First-principles data

According to GAM, PbGeS2 [P4/mmm] has a c33 of 107.1 GPa, a c44 of 25.46 GPa, a Poisson's ratio (Voigt–Reuss–Hill average) of 0.232, a v_L (polycrystal) of 4.037 km/s, an aggregate shear-wave velocity V_S of 2.385 km/s and a Debye temperature derived from elastic moduli of 266.7 K.
According to r²SCAN+rVV10, La3Te4 [R-3m] (on the lattice of La3Se4) has a c33 of 103.4 GPa, a c44 of 36.84 GPa and a Poisson's ratio (Voigt–Reuss–Hill average) of 0.380.
According to HSE06 hybrid DFT, tetragonal Pb2ZnTi [P4/mmm] has a c33 of 125.2 GPa, a c44 of 14.51 GPa, a Poisson's ratio (Voigt–Reuss–Hill average) of 0.372, a v_L (polycrystal) of 3.097 km/s, an aggregate shear-wave velocity V_S of 1.396 km/s and a Debye temperature derived from elastic moduli of 167.4 K.
According to DFT (PBEsol), LaKSeTe [R3m] has a c33 of 42.47 GPa, a c44 of 18.62 GPa, a Poisson's ratio (Voigt–Reuss–Hill average) of 0.255, a v_L (polycrystal) of 3.411 km/s, an aggregate shear-wave velocity V_S of 1.955 km/s and a Debye temperature derived from elastic moduli of 198.9 K.
According to DFT (PBEsol), tetragonal Y2ZnGeN4 [I-42m] has a c33 of 155.5 GPa, a c44 of 25.22 GPa, a Poisson's ratio (Voigt–Reuss–Hill average) of 0.395, a v_L (polycrystal) of 5.606 km/s, an aggregate shear-wave velocity V_S of 2.336 km/s and a Debye temperature derived from elastic moduli of 322.4 K.
At the DFT (PBEsol) level, tetragonal Pb2Ag2Y [I4/mmm] shows a c33 of 93.82 GPa, a c44 of 10.45 GPa, a Poisson's ratio (Voigt–Reuss–Hill average) of 0.420, a v_L (polycrystal) of 2.884 km/s, an aggregate shear-wave velocity V_S of 1.072 km/s and a Debye temperature derived from elastic moduli of 124.9 K.
At the DFT (PBEsol) level, hexagonal AlAgZr [P-62m] shows a c33 of 171.5 GPa, a c44 of 76.91 GPa, a Poisson's ratio (Voigt–Reuss–Hill average) of 0.304, a v_L (polycrystal) of 5.389 km/s, an aggregate shear-wave velocity V_S of 2.860 km/s and a Debye temperature derived from elastic moduli of 361.0 K.
According to DFT (PBEsol), tetragonal Au4Zr [I4/m] has a c33 of 203.4 GPa, a c44 of 66.28 GPa, a Poisson's ratio (Voigt–Reuss–Hill average) of 0.382, a v_L (polycrystal) of 3.717 km/s, an aggregate shear-wave velocity V_S of 1.624 km/s and a Debye temperature derived from elastic moduli of 210.1 K.
According to DFT (PBEsol), tetragonal ZnCe3N [P4/mmm] has a c33 of 81.39 GPa, a c44 of 46.55 GPa, a Poisson's ratio (Voigt–Reuss–Hill average) of 0.298, a v_L (polycrystal) of 3.861 km/s, an aggregate shear-wave velocity V_S of 2.073 km/s and a Debye temperature derived from elastic moduli of 252.7 K.
According to r2SCAN meta-GGA, tetragonal AgGdOSe [P4/nmm] has a c33 of 104.9 GPa, a c44 of 29.05 GPa, a largest on-site spin moment of 6.753 Bohr magnetons, a Poisson's ratio (Voigt–Reuss–Hill average) of 0.296, a v_L (polycrystal) of 4.069 km/s and an aggregate shear-wave velocity V_S of 2.190 km/s.
At the r2SCAN meta-GGA level, trigonal CsGeBiI6 [P312] shows a c33 of 8.86 GPa, a c44 of 4.01 GPa, a Poisson's ratio (Voigt–Reuss–Hill average) of 0.333, a v_L (polycrystal) of 1.835 km/s, an aggregate shear-wave velocity V_S of 0.918 km/s and a Debye temperature derived from elastic moduli of 82.36 K.
According to DFT (PBEsol), tetragonal Pt4TaBa2Si3 [P-4m2] has a c33 of 169.6 GPa, a c44 of 56.22 GPa, a Poisson's ratio (Voigt–Reuss–Hill average) of 0.344, a v_L (polycrystal) of 4.047 km/s, an aggregate shear-wave velocity V_S of 1.973 km/s and a Debye temperature derived from elastic moduli of 244.8 K.
At the r2SCAN meta-GGA level, trigonal GaCo3Mn5Nb3 [P3m1] shows a c33 of 382.2 GPa, a c44 of 76.55 GPa, a Poisson's ratio (Voigt–Reuss–Hill average) of 0.341, a v_L (polycrystal) of 6.461 km/s, an aggregate shear-wave velocity V_S of 3.175 km/s and a Debye temperature derived from elastic moduli of 458.6 K.
At the r²SCAN+D3(BJ) level, rhombohedral hafnium diselenide [R-3m] shows a c33 of 34.50 GPa, a c44 of 4.43 GPa and a Poisson's ratio (Voigt–Reuss–Hill average) of 0.270.
According to vdW-DF2, tetragonal PbCoMg [P4/nmm] has a c33 of 80.49 GPa, a c44 of 16.53 GPa and a Poisson's ratio (Voigt–Reuss–Hill average) of 0.295.
According to DFT (PBEsol), tetragonal Ru3Ti5 [P4/mmm] has a c33 of 311.9 GPa, a c44 of 88.05 GPa, a Poisson's ratio (Voigt–Reuss–Hill average) of 0.283, a v_L (polycrystal) of 6.453 km/s, an aggregate shear-wave velocity V_S of 3.547 km/s and a Debye temperature derived from elastic moduli of 481.7 K.